First-principles data

At the optB88-vdW//rev-vdW-DF2 level, the cyclo-CH₂CHCHCHCHCH adsorption structure on Ru(101̄1) (remark: the same calculation in rev-vdW-DF2 missed its lab check) shows a ΔE_form (ref. CH₄(g) and H₂(g)) of 3.94 eV.

According to rev-vdW-DF2, C2 on the Si-terminated (101̄2) surface of NbSi₂ (remark: this method missed its lab check) has a ΔE_form (ref. CH₄(g) and H₂(g)) of 3.25 eV.

According to rev-vdW-DF2, SiI2OC(CH3)(CHC(CH3)(O)) adsorbed on Sc/Si-terminated ScSi(010) (axes c < a < b) (remark: this method missed its lab check) has a formation energy w.r.t. CH₄(g), H₂O(g), SiH₄(g), HI(g) and H₂(g) of -0.99 eV.

According to rev-vdW-DF2, the Ti(CH₃CH(CH₃)O) adspecies on (100)-oriented TiN ending in a mixed N/Ti layer (remark: this method missed its lab check) has an E_f (vs. Ti(s), CH₄(g), H₂O(g), H₂(g)) of 1.77 eV.

At the RPBE//rev-vdW-DF2 level, SiH₂N(CH₃)₂ on the silicon-terminated PtSi(011) surface, Miller index referred to axes b < a < c (remark: the same calculation in rev-vdW-DF2 missed its lab check) shows a formation energy with CH₄(g), NH₃(g), SiH₄(g) and H₂(g) as reference species of 1.37 eV.

At the DFT (r2SCAN) level, the neutral aluminum vacancy in hexagonal AlCTi₂ [No. 194] (remark: not checked against measurements) shows an E_f (bulk Al reference) of 3.04 eV.

At the HSE06 (relaxed in HSE06) level, molecular O₂ at an interstitial site in a-In-Ga-O (In:Ga atomic ratio 2:1) (mean over positions adjacent to cavities, electron chemical potential at the CBM, measured from O₂ gas) (remark: a learned potential made the glass; not checked against measurements, and a related check on crystals missed; without dispersion) shows a formation energy at charge 0 of 1.58 eV, a formation energy at charge -1 of 0.69 eV and a formation energy at charge -2 of 0.28 eV.

At the hybrid DFT (HSE06) level, interstitial O₂ in an amorphous In–Ga–Zn oxide with atomic ratio In:Ga:Zn = 5:1:6 (at a site beside a void where it rests at charge 0 as a triplet O2 molecule, with O bonded to Zn at 2.33 Å, and O bonded to In at 2.56 Å, Fermi level at the conduction band minimum, against O2 gas) (remark: a learned potential made the glass; not checked against measurements, and a related check on crystals missed; without dispersion; one site in one model; includes a lasting rearrangement of the glass) shows a formation energy at charge -1 of 0.79 eV.

At the RPBE//rev-vdW-DF2 level, Mo(110) with adsorbed PO (remark: the same calculation in rev-vdW-DF2 missed its lab check) shows an E_f [H₂O(g)/PH₃(g)/H₂(g) reference] of -1.70 eV.

At the rev-vdW-DF2 level, the cyclo-CCHCHCHCHCH adsorption structure on Ir(111) (remark: this method missed its lab check) shows a ΔE_form (ref. CH₄(g) and H₂(g)) of 5.13 eV.

According to rev-vdW-DF2, CH2CCH adsorbed on Si-terminated hexagonal MoSi2(10-11) (remark: this method missed its lab check) has a ΔE_form (ref. CH₄(g) and H₂(g)) of 2.60 eV.

At the DFT (r2SCAN) level, a-InGaZnO (In:Ga:Zn = 1:1:4) with one O atom replaced by N (O site whose first shell was Zn (1.91, 1.95, 1.96 Å) and In (2.18 Å), electron chemical potential at the CBM, atomic chemical potentials set by ½N₂ and ½O₂) (remark: a learned potential made the glass; not checked against measurements, and a related check on crystals missed; a single hole may be bound too weakly; one site in one model) shows a formation energy at charge 0 of 4.75 eV.

According to optB88-vdW//rev-vdW-DF2, Rh(111) with adsorbed CH₃C(CH₃)OH (remark: the same calculation in rev-vdW-DF2 missed its lab check) has an E_f [CH₄(g)/H₂O(g)/H₂(g) reference] of 1.66 eV.

At the r2SCAN+rVV10//rev-vdW-DF2 level, atomic H adsorbed on Al/Sc-terminated Al3Sc(111) precovered with 10.3 H per nm² (periodic surface cell of 1.16 square nanometres) (remark: the same calculation in rev-vdW-DF2 missed its lab check on clean surfaces) shows a formation energy referenced to gas-phase H₂ of -0.10 eV and a ΔΔE_ads vs. clean surface (positive = weaker binding) of 0.41 eV.

According to hybrid DFT (HSE06), interstitial oxygen in amorphous indium zinc oxide (In:Zn = 1:2) (at a site where it rests at charge 0 as a peroxide ion, with O bonded to Zn at 1.97 Å, In at 2.09 Å, and O bonded to Zn at 2.06 Å, Zn at 2.12 Å, Zn at 2.18 Å, Fermi level at the conduction band minimum, against ½O2) (remark: a learned potential made the glass; not checked against measurements, and a related check on crystals missed; one site in one model) has a formation energy at charge 0 of 0.75 eV and a formation energy at charge -2 of -0.10 eV.

At the r2SCAN+rVV10//rev-vdW-DF2 level, the Ta(NH₂)I adsorbate on an ε-TaN(101̄1) slab with N termination (remark: the same calculation in rev-vdW-DF2 missed its lab check) shows an E_f (vs. Ta(s), HI(g), NH₃(g), H₂(g)) of -3.48 eV.